Computed values

[r2SCAN on HSE06 geometries] β-Si3N4 [P6_3/m, No. 176], Ti-on-Si substitution complexed with a vacant N site, charge -2, spin 1/2, on the N site with 3 Si at a mean 1.74 Å, about Cs symmetry, nucleus: N with 2 Si at 1.67 to 1.68 Å and 1 Ti at 2.00 Å, 2.0 Å from the atom with the most spin (remark: in a test radical the isotropic part was over 25% off the all-electron value): isotropic part of the nitrogen-14 hyperfine tensor = -4.10 MHz, ¹⁴N anisotropic hyperfine constant b (A∥ = a + 2b) = 0.69 MHz
[HSE06] wurtzite AlN [P63mc], vacancy of N next to interstitial H, charge +1, spin 1/2, about C1 symmetry, nucleus: N with 4 Al at 1.86 to 1.89 Å, 1.86 Å from the atom with the most spin, mean of 2 alike (remark: this charge is never the stable one): isotropic part of the nitrogen-14 hyperfine tensor = 16.9 MHz, ¹⁴N anisotropic hyperfine constant b (A∥ = a + 2b) = 2.32 MHz, spin-up minus spin-down electron count in the atom's Voronoi cell = 0.050 electrons, integrated s spin density inside the atomic PAW sphere = 0.006 electrons, p-orbital spin population in the atom's PAW sphere = 0.029 electrons
[HSE06] sinoite (Si2N2O), B-on-Si substitution complexed with a vacant N site, charge -1, spin 1/2, about C1 symmetry, nucleus: N with 3 Si at 1.71 to 1.83 Å, 3.2 Å from the atom with the most spin (remark: this charge is never the stable one): isotropic part of the nitrogen-14 hyperfine tensor = 28.4 MHz, ¹⁴N anisotropic hyperfine constant b (A∥ = a + 2b) = 1.63 MHz, ¹⁴N NQCC = -2.35 MHz, quadrupole asymmetry parameter = 0.39, spin-up minus spin-down electron count in the atom's Voronoi cell = 0.045 electrons, integrated s spin density inside the atomic PAW sphere = 0.009 electrons
[r2SCAN on HSE06 geometries] wurtzite GaN, vacant N site, charge +2, spin 1/2, about C3v symmetry, nucleus: N with 4 Ga at 1.90 to 1.97 Å, 1.9 Å from the atom with the most spin, mean of 3 alike (remark: this charge is never the stable one; in a test radical the isotropic part was over 25% off the all-electron value): isotropic part of the nitrogen-14 hyperfine tensor = 5.33 MHz, ¹⁴N anisotropic hyperfine constant b (A∥ = a + 2b) = 1.56 MHz